Computed values

Crystal	Symmetry	System	Theory	Remark	Result
Mo2Zr2C3	R3m	-	r2SCAN	-	density of electronic states g(E) within roughly 0.2 eV on either side of the Fermi level 0.576 states/eV per atom
SnTa4C2P	P-6m2	(11-20)-oriented surface, 6.5 Å slab	HSE06	doubtful: it includes the strain energy of another functional's geometry	surface energy σ 2.4 J m⁻²
Au2YbSi2	-	thin (100)-oriented layer, around 11 angstroms thick, outermost gold swapped out for platinum	HSE06	doubtful	density of electronic states g(E) within roughly 0.2 eV on either side of the Fermi level 0.342 states/eV per atom
SnGaAg2Sr	I4mm	neutral Ga-on-Ag antisite defect, 25-site supercell	r²SCAN+SOC	-	density of electronic states g(E) within roughly 0.4 eV on either side of the Fermi level 0.368 states/eV per atom
Al4InP4As	Imm2	neutral Al vacancy defect (site 2 of 4), 30-atom cell, chemical potentials of the pure elements	r²SCAN+D3(BJ)	-	formation energy 4.9 eV
Zn2IrY8	P-1	neutral Zn vacancy defect, 33-site supercell	rev-vdW-DF2	-	density of electronic states g(E) within roughly 0.4 eV on either side of the Fermi level 0.965 states/eV per atom
Sn2MnMg3Br18	P-1	-	MACE-MPA-0 (machine-learned potential)	-	polycrystalline shear modulus in the Voigt-Reuss-Hill approximation 11.54 GPa; VRH-averaged elastic modulus E 28.23 GPa; maximum zone-centre phonon frequency ω_max of the modelled cell 234.2 1/cm; mixing energy relative to MgSnBr6 and MgMnBr6 in the R-3 structure 3.055 meV atom⁻¹; ν_H 0.223; polycrystalline longitudinal elastic wave velocity v_l 2.768 km s⁻¹
barium disilicide (BaSi2)	R-3m	Ga substituting for Si (site 2 of 2), site fraction 1/16	PET-OMat-S (machine-learned potential)	-	substitutional energy -0.2 eV